Computed values

| Formula | Space group | System | Functional | Remark | Equilibrium Ea for Hf-vacancy-assisted diffusion from the ground-state site, Hf-rich [eV] | Q (V_Hf mechanism, equilibrium, C-rich, from the most stable site) [eV] |
|---|---|---|---|---|---|---|
| hafnium carbide HfC | Fm-3m | Sb solute, Δμi ≤ 0 and vacancy E_f ≥ 0 as the only bounds on the rich limits, no limits from other compounds | optB86b-vdW on r²SCAN geometries | the same calculation in r2SCAN missed its lab check; this route is in doubt | 13.00 | 10.09 |